First-principles data

When LiNb<sub>13</sub>O<sub>33</sub> (C2/m, #12) is calculated with r2SCAN, the net moment is 0.00 μB per atom.

We ran Meep, on r²SCAN on PrReOsSi2 (#119) and found that its contrast of the mask's dense lines is 97.0 % and its mask's difference in best focus between two pitches is 5.5 nm.

When PtGeTe (P2<sub>1</sub>3, #198) is calculated with optB86b-vdW, the energy of formation is -0.44 eV per atom.

When Ni3Be2Si4 (Imm2) is calculated with r2SCAN, the energy of formation is -0.33 eV per atom.

We ran PBEsol on zirconium nitride (P-3m1, #164) (wavelength: 633, thickness: 10) and found that its least plasma energy over polarisations is 3.52 eV, its ratio of the second-greatest to the greatest of the three principal plasma energies is 0.59, its reflectance at 633 nm is 47 %, its plasmonic quality −ε1/ε2 at 633 nm is 0.18, its lightness L* is 67 and its redness a* is 6.

We ran r²SCAN+rVV10 on the (111) surface of Y4CoSc3W4O24 (Cc) (no spin) (remark: may be polar) and found that its surface energy is 1.71 J/m².

When Co<sub>2</sub>Ni<sub>3</sub>As<sub>2</sub> (Ibam, #72) is calculated with r2SCAN, the largest atomic moment is 1.07 μB, the magnetisation is 0.00 T, the size of the spin polarisation at Fermi level is 0.00 % and the lead of parallel spins over the best other order is -22 meV per magnetic atom.

We ran r2SCAN on Mg2WMoN4 (P-6m2) and found that its energy of formation is -1.07 eV per atom.

We ran r²SCAN+rVV10 on Hf<sub>3</sub>TeSe<sub>5</sub> (P31m, #157) and found that its energy of formation is -1.44 eV per atom.

When a (112) slab of (NH<sub>4</sub>)<sub>4</sub>NbW<sub>3</sub>O<sub>12</sub> (I-4m2, #119) is calculated with r2SCAN, the surface energy is 0.60 J/m².

When NbCo (Pm-3m, #221) is calculated with r2SCAN, the density is 8.61 g/cm³, the cohesive energy is 5.68 eV/atom and the states at Fermi level is 0.368 per eV per atom.

When MgNi3B2 (P6222) is calculated with r2SCAN, the shear modulus is 97 GPa and the Young's modulus is 252 GPa.

When B-Nb2O5 (C2/c) is calculated with G0W0 with spin-orbit coupling, the theoretical band gap is 4.20 eV. In experiments on Nb2O5 (U3O8 type), the band gap is 3.3 eV.

We ran r²SCAN with the coupling to phonons on TaNb<sub>6</sub>Al (I4/mmm, #139) and found that its Sommerfeld coefficient γ in r2SCAN is 40.03 mJ/(mol K²).

We ran r²SCAN, at 300 K with vibrations on TiIrSbO6 (P42nm) and found that its volume at 300 K with vibrations by r2SCAN is 11.13 Å³ per atom.

When CuPtO<sub>2</sub> (Pmna, #53) (temperature: 300) is calculated with r²SCAN+U, the share of the heat-carrying phonons' scattering that is by four-phonon collisions at 300 K by the Boltzmann equation in r2SCAN+U is 13.7 %, the free path beyond which half of the heat is carried at 300 K by the Boltzmann equation in r2SCAN+U is 193.9 nm and the rise in the lattice thermal conductivity in r2SCAN+U at 300 K with one isotope of each element is 2.3 %.

When Cs<sub>2</sub>Ir<sub>2</sub>AlAs<sub>2</sub>Se<sub>2</sub> (P-4m2, #115) is calculated with r2SCAN, the shear modulus is 32 GPa and the Young's modulus is 79 GPa.

We ran r2SCAN on HfGe (Pnma, #62) and found that its spin polarisation of the current, negative for the minority spin is 0.00 %, its lowest plasma frequency of any direction is 2.47 eV, its highest plasma frequency of any direction is 2.72 eV, its resistivity times mean free path is 40.6 10⁻¹⁶ Ω m², its resistivity times mean free path, along the best axis is 37.7 10⁻¹⁶ Ω m² and its resistivity times mean free path, along the worst axis is 45.0 10⁻¹⁶ Ω m².

When InRhS3 (R3c) is calculated with r²SCAN+rVV10, the shear modulus is 52 GPa and the Young's modulus is 134 GPa.

We ran r²SCAN's bands fitted to HSE06's (with spin-orbit coupling) on aluminum antimonide and found that its band gap of the bands used, in HSE06 with spin-orbit coupling is 1.54 eV.

When Ca<sub>3</sub>Mg<sub>2</sub>Cu<sub>2</sub>As<sub>4</sub> (P-3m1, #164) is calculated with phonons at Γ and the response to a field (r²SCAN), the static permittivity, as AMSET was given it is 17.4 and the polar phonon's effective energy is 28 meV.

We ran r2SCAN on NbSiSb (P4/nmm, #129) and found that its net moment is 0.00 μB per atom.

When RaZrO<sub>3</sub> (Pm-3m, #221) is calculated with DD-r²SCANH with spin-orbit coupling, the excess of the least direct gap over the band gap by DD-r2SCANH is 0.02 eV.

When ErMg<sub>2</sub>Hg<sub>3</sub> (P-3m1, #164) is calculated with LDA (remark: 4f moments left out), the net moment is 0.00 μB per atom.